DFT results

[DFT-LDA] tetragonal La3 Zn2(001) slab in I4/mmm, 9.5-Å-thick slab: density of states within about 0.2 eV of the Fermi level = 0.940 states/eV per atom
[GGA-PBEsol] Ta5Co in Cmmm, (010) surface, 6.6 Å film: work function = 4.76 eV
[HSE] monoclinic Ge4 Ru2 Y3(010) slab in C2/m, 4.3-Å-thick slab (remark: doubtful: the k-mesh, or the interpolation on it, may be too coarse): density of states within about 0.2 eV of the Fermi level = 0.621 states/eV per atom
[vdW-DF-C09] Al2C in P63/mmc: density of states within about 0.2 eV of the Fermi level = 0.062 states/eV per atom
[HSE] trigonal Br6 Mn1 Rb1 V1(11-20) slab in P312, 13.3-Å-thick slab: net magnetic moment = 0.78 μB/atom
[SOGGA] tetragonal Ge3 La2 Rh4 Si1 in P-4m2, neutral Ge vacancy defect (5-fold site), pure-element reservoirs, 30-atom supercell (remark: doubtful: it includes the strain energy of another functional's geometry): formation energy = 3.81 eV
[GGA-PBEsol] tetragonal Bi1 O2 Y2 in I4/mmm, Se substitutional on O, 1 of 10 replaced: density of states within about 0.4 eV of the Fermi level = 0.135 states/eV per atom
[r²SCAN] tetragonal Hg2 Rh1 in P4/mmm, neutral Hg vacancy defect, 24-atom supercell, Rh-rich conditions: formation energy = 1.80 eV
[r²SCAN] orthorhombic Si3 Zr5 in Fmmm, Ga substitutional on Si (9-fold site), 1 of 12 replaced: density of states within about 0.4 eV of the Fermi level = 0.909 states/eV per atom
[rev-vdW-DF2] Sr2IrGa2 in C2/m, neutral Sr vacancy (next to 5 Ga and 3 Ir), 30-atom cell: density of states within about 0.4 eV of the Fermi level = 0.678 states/eV per atom
[r²SCAN] tetragonal Au1 Ga3 Ni4 in P4/mmm, neutral Ni-on-Ga antisite (site 2 of 3), 32-site supercell: density of states within about 0.4 eV of the Fermi level = 0.555 states/eV per atom
[MACE-MPA-0 (machine-learned potential)] orthorhombic Ag1 Au3 Ga4 Sr2 in C222, Cu substitutional on Au (5-fold site), 1 of 9 replaced: substitution energy = 0.79 eV
[PBEsol+DMFT] triclinic Cu1 O4 Sr1(001) slab in P-1, 6.1-Å-thick slab: calculated band gap = 0.00 eV
[OFR2] orthorhombic Al2 Au1 Mg8 in Immm (remark: doubtful: it includes the strain energy of another functional's geometry): formation energy = -0.11 eV/atom
[r²SCAN] orthorhombic Hf1 Pd1 Si1 in Pnma, Zr substitutional on Hf, 1 of 16 replaced: lattice constant a = 6.581 Å, lattice constant b = 3.867 Å, lattice constant c = 7.568 Å, mean distance from the doped site to its 15 nearest neighbours = 3.047 Å, change in volume per atom = 0.157 %
[r²SCAN] orthorhombic Cd3 Mg1 S2 Se2 in Amm2: lattice constant a = 4.210 Å, lattice constant b = 8.432 Å, lattice constant c = 11.89 Å